| formula | space group | theory | ΔE(VB1–VB2) [eV] |
|---|---|---|---|
| RbPSeS2 | Immm, #71 | r²SCAN+rVV10 | 0.00 |
| YNb3(PO4)6 | R3, #146 | DFT (r2SCAN) | 0.00 |
| CaP2N4 | Cc, #9 | DFT (r2SCAN) | 0.59 |
| C8H22I6N2Sn2 | C2/c, #15 | r²SCAN+rVV10 | 0.00 |
| C6H12O2 | P-1, #2 | r²SCAN+rVV10 | 0.00 |
| RaSi(PO4)2 | C2/m, #12 | DFT (r2SCAN) | 0.26 |
| C18H18O | P2_1, #4 | r²SCAN+rVV10 | 0.06 |
| double perovskite Ca2InNbO6 | - | DFT (r2SCAN) | 0.00 |
| RbK2AlF6 | P21/c | DFT (r2SCAN) | 0.00 |
| C12H12ClNO5 | P2_1, #4 | r²SCAN+rVV10 | 0.00 |
| NdYCrN4 | P2_1/m, #11 | DFT (r2SCAN) | 0.40 |
| C14H10Cl2O2 | P-1 | r²SCAN+rVV10 | 0.09 |